Simulation summary

r2SCAN gives tetragonal (P42/nmc) Hf0.5Zr0.5O2 (clamped to the polar phase's (001) plane at -3% biaxial strain, in its own lowest orientation, one quasi-random Hf16Zr16O64 cell) (remark: the same calculation in r2SCAN+rVV10 missed its lab check) an orientationally averaged static dielectric constant, clamped cell of 52.3, a static ε<sub>r</sub> normal to the film (constant strain, C<sub>4</sub> axis along the film normal) of 17.1, a smallest eigenvalue of the static ε<sub>r</sub> tensor at zero strain change of 17.1, an intermediate principal static dielectric constant at constant strain of 60.5 and a greatest principal value of the static relative permittivity tensor at zero strain change of 79.4.
PBEsol predicts that Si-doped t-Hf<sub>0.5</sub>Zr<sub>0.5</sub>O<sub>2</sub> (P42/nmc, 6.25% Si on cation sites) (in-plane lattice fixed to the polar phase's (111) plane at +2% biaxial strain, most stable orientation of this phase, one Hf<sub>15</sub>Zr<sub>15</sub>Si<sub>2</sub>O<sub>64</sub> special quasirandom structure) (remark: the same calculation in r2SCAN+rVV10 missed its lab check; the tetragonal cell is distorted, and is tetragonal only on average) has an orientationally averaged static dielectric constant, clamped cell of 29.6, a static permittivity normal to the film at fixed strain, with its fourfold axis at about 55° to the film's normal of 26.4, a smallest eigenvalue of the static ε<sub>r</sub> tensor at zero strain change of 22.6, an intermediate principal static dielectric constant at constant strain of 29.6 and a greatest principal value of the static relative permittivity tensor at zero strain change of 36.6.
LDA gives rock-salt MgO with 2 Be for Mg in 16 formula units (one quasi-random cell, (001) film at +2% biaxial strain, space group P1, pseudocubic axes a ≤ b, single domain at 0 K and fixed strain) (remark: the same calculation in r2SCAN+rVV10 missed its lab check; r2SCAN+rVV10 misses the rise in permittivity seen in real (Be,Mg)O films) an avg. static dielectric constant κ of 10.5, a static dielectric constant perpendicular to the film of 8.51, a static dielectric tensor component ε<sub>aa</sub> of 11.3, a static dielectric constant along b of 11.8 and a c-axis static κ of 8.51.
PBEsol gives TiO<sub>2</sub> in the rutile structure ((101) film strained 50% of the way to the lattice of MoO2, space group P1, the ideal rutile cell's axes, single domain at 0 K and fixed strain) (remark: the same calculation in r2SCAN+rVV10 missed its lab check; undoped rutile TiO2 comes out much too soft) an avg. static dielectric constant κ of 253, a static dielectric constant perpendicular to the film of 289, a static dielectric tensor component ε<sub>aa</sub> of 147, a static dielectric constant along b of 168 and a c-axis static κ of 443.
r2SCAN predicts that polar orthorhombic (Pca21) HfO2 with Y on 6.25% of the cation sites and Ta on 6.25% of the cation sites ((001) film at 0% biaxial strain, one quasi-random Hf28Y2Ta2O64 cell) (remark: not checked against measurements) has an orientationally averaged static dielectric constant, clamped cell of 22.4, a through-thickness static dielectric constant at fixed strain of 22.8, an average high-frequency dielectric constant ε<sub>∞</sub> of 4.73, a static relative permittivity ε<sub>r</sub> along the long axis a at constant strain of 19.8, a static relative permittivity ε<sub>r</sub> along the b axis at constant strain of 24.7 and an ε<sub>cc</sub>(0) at fixed strain, c being the polar axis of 22.8.
HSE06 gives Ge-doped, O-deficient polar orthorhombic Pca2_1 ZrO<sub>2</sub> with Ge on 6.25% of cation sites and uncompensated vacancies on 3.12% of O sites (unstressed, disorder represented by a single Zr<sub>30</sub>Ge<sub>2</sub>O<sub>62</sub> quasirandom cell) (remark: not checked against measurements) an orientationally averaged static dielectric constant, clamped cell of 25.1, an average high-frequency dielectric constant ε<sub>∞</sub> of 4.70, a static relative permittivity ε<sub>r</sub> along the long axis a at constant strain of 22.3, a static relative permittivity ε<sub>r</sub> along the b axis at constant strain of 25.7 and an ε<sub>cc</sub>(0) at fixed strain, c being the polar axis of 27.2.
r2SCAN+rVV10 predicts that monoclinic (P21/c) ZrO2 with N on 3.12% of the anion sites and H on 3.12% of the anion sites (stress-free, Zr32O60N2H2 cell) has an orientationally averaged static dielectric constant, clamped cell of 19.5, a smallest eigenvalue of the static ε<sub>r</sub> tensor at zero strain change of 16.4, an intermediate principal static dielectric constant at constant strain of 20.6 and a greatest principal value of the static relative permittivity tensor at zero strain change of 21.4.
PBEsol predicts that perovskite-phase SrHfO<sub>3</sub> with 1 aluminum and 1 niobium co-substituted for hafnium in every 8 formula units (lowest arrangement found, stress-free, space group P-1, pseudocubic axes a ≤ b ≤ c, single domain at 0 K and fixed strain) (remark: the same calculation in r2SCAN+rVV10 missed its lab check) has an avg. static dielectric constant κ of 41.6, a static dielectric tensor component ε<sub>aa</sub> of 39.3, a static dielectric constant along b of 42.6 and a c-axis static κ of 42.8.
PBEsol predicts that polar o-Hf<sub>0.5</sub>Zr<sub>0.5</sub>O<sub>2</sub> co-doped on the cation sublattice with Gd (12.5%) and Ta (12.5%) (unstressed, disorder represented by a single Hf<sub>12</sub>Zr<sub>12</sub>Gd<sub>4</sub>Ta<sub>4</sub>O<sub>64</sub> quasirandom cell) has an orientationally averaged static dielectric constant, clamped cell of 26.1, a static relative permittivity ε<sub>r</sub> along the long axis a at constant strain of 22.6, a static relative permittivity ε<sub>r</sub> along the b axis at constant strain of 29.0 and an ε<sub>cc</sub>(0) at fixed strain, c being the polar axis of 26.6.
LDA gives ZrO<sub>2</sub> in the monoclinic P21/c phase with cation-site fractions of 6.25% Al and 6.25% Y and a compensating O-site vacancy fraction of 3.12% (unstressed, disorder represented by a single Zr<sub>28</sub>Al<sub>2</sub>Y<sub>2</sub>O<sub>62</sub> quasirandom cell) an orientationally averaged static dielectric constant, clamped cell of 18.8, a smallest eigenvalue of the static ε<sub>r</sub> tensor at zero strain change of 16.2, an intermediate principal static dielectric constant at constant strain of 19.6 and a greatest principal value of the static relative permittivity tensor at zero strain change of 20.5.
PBEsol gives HfO<sub>2</sub>, polar orthorhombic phase (Pca21) ((011) growth plane, +1% biaxial strain) (remark: not checked against measurements) an orientationally averaged static dielectric constant, clamped cell of 23.2, a through-thickness static dielectric constant at fixed strain of 24.0, an average high-frequency dielectric constant ε<sub>∞</sub> of 5.13, a static relative permittivity ε<sub>r</sub> along the long axis a at constant strain of 20.7, a static relative permittivity ε<sub>r</sub> along the b axis at constant strain of 25.6 and an ε<sub>cc</sub>(0) at fixed strain, c being the polar axis of 23.4.
LDA predicts that polar orthorhombic HfO<sub>2</sub> (space group 29) with cation-site Lu at 6.25% and compensating O vacancies on 1.56% of the O sublattice ((001) film, ε<sub>xx</sub> = ε<sub>yy</sub> = 0%, single SQS cell (Hf<sub>30</sub>Lu<sub>2</sub>O<sub>63</sub>)) (remark: not checked against measurements) has an orientationally averaged static dielectric constant, clamped cell of 20.9, a through-thickness static dielectric constant at fixed strain of 21.2, an average high-frequency dielectric constant ε<sub>∞</sub> of 5.10, a static relative permittivity ε<sub>r</sub> along the long axis a at constant strain of 18.7, a static relative permittivity ε<sub>r</sub> along the b axis at constant strain of 22.7 and an ε<sub>cc</sub>(0) at fixed strain, c being the polar axis of 21.2.
LDA gives monoclinic (P21/c) ZrO2 with La on 12.5% of the cation sites and compensating vacancies on 3.12% of the O sites, with the dopants filling adjacent cation planes in turn, normal to the polar phase's a axis (Zr<sub>28</sub>La<sub>4</sub>O<sub>62</sub> periodic cell, no epitaxial constraint, relaxed lattice) an orientationally averaged static dielectric constant, clamped cell of 20.8, a smallest eigenvalue of the static ε<sub>r</sub> tensor at zero strain change of 17.8, an intermediate principal static dielectric constant at constant strain of 21.7 and a greatest principal value of the static relative permittivity tensor at zero strain change of 23.1.
LDA gives t-HfO<sub>2</sub>:Ca (P42/nmc) with 3.12% Ca on the cation sublattice and 1.56% charge-compensating V_O on the O sublattice (in-plane lattice fixed to the polar phase's (001) plane at -1% biaxial strain, most stable orientation of this phase, one Hf<sub>31</sub>CaO<sub>63</sub> special quasirandom structure) (remark: the same calculation in r2SCAN+rVV10 missed its lab check; linear only in small fields; functionals disagree widely) an orientationally averaged static dielectric constant, clamped cell of 50.3, a static permittivity normal to the film at fixed strain, with its fourfold axis in the film's plane of 70.3, a smallest eigenvalue of the static ε<sub>r</sub> tensor at zero strain change of 19.4, an intermediate principal static dielectric constant at constant strain of 59.8 and a greatest principal value of the static relative permittivity tensor at zero strain change of 71.7.
r2SCAN gives monoclinic (P21/c) HfO2 with Si on 6.25% of the cation sites (clamped to the polar phase's (111) plane at 0% biaxial strain, in its own lowest orientation, one quasi-random Hf30Si2O64 cell) (remark: not checked against measurements; the monoclinic phase is strongly distorted) an orientationally averaged static dielectric constant, clamped cell of 25.3, a static permittivity normal to the film at fixed strain, with its long axis at about 55° to the film's normal, its twofold axis at about 55° to the film's normal and the normal within its acute angle of 20.0, an average high-frequency dielectric constant ε<sub>∞</sub> of 4.46, a smallest eigenvalue of the static ε<sub>r</sub> tensor at zero strain change of 16.4, an intermediate principal static dielectric constant at constant strain of 23.9 and a greatest principal value of the static relative permittivity tensor at zero strain change of 35.7.
HSE06 gives Ti-doped t-HfO<sub>2</sub> (P42/nmc, 18.8% Ti on cation sites) (unstressed, disorder represented by a single Hf<sub>26</sub>Ti<sub>6</sub>O<sub>64</sub> quasirandom cell) (remark: the same calculation in r2SCAN+rVV10 missed its lab check; the tetragonal cell is distorted, and is tetragonal only on average; the cell is held, and may deform if free) an orientationally averaged static dielectric constant, clamped cell of 29.7, a smallest eigenvalue of the static ε<sub>r</sub> tensor at zero strain change of 18.7, an intermediate principal static dielectric constant at constant strain of 33.9 and a greatest principal value of the static relative permittivity tensor at zero strain change of 36.6.